Calculated properties

compound  case  functional  remark  result
RhH(CO)4* → RhH(CO)3* + CO* on NH/Rh(111) (NH precoverage = 6.0 nm⁻²)  slab cell with a surface area of 1.01 nm²  harmonic transition-state theory on r2SCAN+rVV10//rev-vdW-DF2  the same calculation in rev-vdW-DF2 missed its lab check on clean surfaces' barriers; a bond is so stretched that an adsorbate may be little more than its pieces; the layer rearranges into a higher form than its reference, and a lower one may exist; an adsorbed state may be short-lived; it may split as it lands; no saddle, as the path falls straight to the products; the slab's lower magnetic state isn't used; may be too fast, as any rise to the separated fragments isn't counted  log10 of the forward rate constant in s⁻¹ (200 °C) 11.1; log10 of the forward rate constant in s⁻¹ (300 °C) 11.4; log10 of the forward rate constant in s⁻¹ (400 °C) 11.6
the reaction Ir(cyclo[CCH2CH2CHCHCH2CH2CH])(MeCp)* → Ir(MeCp)* + cyclo[CCH2CH2CHCHCH2CH2CH]* on Ir(211)  -  harmonic transition-state theory on rev-vdW-DF2  this method missed its lab check on barriers; an adsorbate's ring lies on the surface, and has nearly left its metal  log10 of the forward rate constant in s⁻¹ (200 °C) 12.3; log10 of the forward rate constant in s⁻¹ (300 °C) 12.4; log10 of the forward rate constant in s⁻¹ (400 °C) 12.4
dissociation of adsorbed HCHO into HCO* and H* on Ru(0001) bearing 1.3 2,4-dimethylpentadienyl per nm²  1.59 nm² cell, dmpd: 2,4-dimethylpentadienyl  harmonic transition-state theory on optB88-vdW//rev-vdW-DF2  the same calculation in rev-vdW-DF2 missed its lab check on clean surfaces' barriers  log10 of the forward rate constant in s⁻¹ (200 °C) 10.2; log10 of the forward rate constant in s⁻¹ (300 °C) 10.8; log10 of the forward rate constant in s⁻¹ (400 °C) 11.2
reaction Mo(C6H6)2* + O* → Mo(cyclo[CCHCHCHCHCH])(C6H6)* + OH* on Mo(111)  -  harmonic transition-state theory on rev-vdW-DF2  this method missed its lab check on barriers  log10 of the forward rate constant in s⁻¹ (200 °C, per site at unit coverages) 4.8; log10 of the forward rate constant in s⁻¹ (300 °C, per site at unit coverages) 6.2; log10 of the forward rate constant in s⁻¹ (400 °C, per site at unit coverages) 7.2